DFT results

SrGa₂As₂ (R3̄m)
functional: DFT-r2SCAN
D_calc: 5.12 g/cm³
formation energy ΔEcp relative to the most competing phases: 11 meV/atom
energy of cohesion: 3.42 eV atom⁻¹
D(EF): 0.00 per eV per atom
observed: SrGa2As2 (monoclinic, P2/m): density 5.175 g/cm³ (200 K, X-ray density)

KLiTe (Pnma)
functional: HSE06+D3
calculated band gap: 3.73 eV

Hg₃SiO₂F₆ (P3̄m1)
functional: r²SCAN+D4
ΔEf: -2.01 eV atom⁻¹

LiPtBi (F4̄3m)
functional: DFT-PBEsol
ΔEf: -0.40 eV atom⁻¹